Computed values

* Tb2Ni6GaAl9 (P6/mmm): PBEsol volume per atom 15.0 Å³/atom
* Cs₅AgSi₃Te₉ (P2₁3, cubic): HSE06 calculated direct band gap 2.19 eV